DFT results

bare W(110) surface, tricarbonyl(cycloheptatriene)molybdenum adsorbed on a full inhibitor layer of butylphosphonic acid (bound by BuPO3H2 → PC4H10O3* + ½ H2; 5.4 per nm²), surface cell area 1.48 nm² by transition-state theory on r2SCAN+rVV10 (remark: not checked against measurements; with estimated vibrations) => activation energy of non-dissociative desorption at 250 °C (Arrhenius) 0.55 eV, log10[k_des,mol (s⁻¹)] at 150 °C 11.3, log10[k_des,mol (s⁻¹)] at 250 °C 12.6
amorphous HfO2 with 6.7 OH/nm², tris(cyclopentadienyl)lanthanum adsorbed on a full inhibitor layer of aniline (bound by aniline + OH* → C6H6N* + H2O; 4.2 per nm²), less one molecule per cell,, surface cell area 1.19 nm² by transition-state theory on optB88-vdW//r2SCAN+rVV10 (remark: not checked against measurements; one patch of a glass that a learned potential made; with estimated vibrations) => activation energy of non-dissociative desorption at 250 °C (Arrhenius) 1.29 eV, log10[k_des,mol (s⁻¹)] at 150 °C 4.3, log10[k_des,mol (s⁻¹)] at 250 °C 7.3, log10[k_des,mol (s⁻¹)] at 350 °C 9.3
methylated a-SiO2 (SiOCH model) with 2.8 Si-CH3 and 1.4 OH per nm², H2 adsorbed on a full inhibitor layer of butyltrihydroxysilane (bound by Si(nBu)(OH)3 → SiC4H11O3* + H*; 2.8 per nm²), surface cell area 1.45 nm² by transition-state theory on r2SCAN+rVV10 (remark: this method missed its lab check on layers' densities and losses; one patch of a glass that a learned potential made; the slab may have a lower form) => activation energy of non-dissociative desorption at 250 °C (Arrhenius) 0.01 eV, log10(ν_des / s⁻¹) for desorption of the intact molecule at 250 °C 12.4, log10[k_des,mol (s⁻¹)] at 150 °C 12.3, log10[k_des,mol (s⁻¹)] at 250 °C 12.3, log10[k_des,mol (s⁻¹)] at 350 °C 12.3, log10[k_des,mol (s⁻¹)] at 450 °C 12.3
bare Ru(10-10), MoCl5 adsorbed on a full inhibitor layer of (dimethylamino)trimethylsilane (bound by SiMe3(NMe2) → SiC5H14N* + ½ H2; 2.2 per nm²), less one molecule per cell,, 0.92 nm² cell by transition-state theory on optB88-vdW//r2SCAN+rVV10 (remark: not checked against measurements; its electronic state is in doubt; r2SCAN+rVV10's magnetism here may be an artefact; the inhibitors move aside, over an unknown barrier; with estimated vibrations) => activation energy of non-dissociative desorption at 400 °C (Arrhenius) 5.74 eV, log10[k_des,mol (s⁻¹)] at 250 °C -36.2, log10[k_des,mol (s⁻¹)] at 400 °C -23.9, log10[k_des,mol (s⁻¹)] at 550 °C -16.1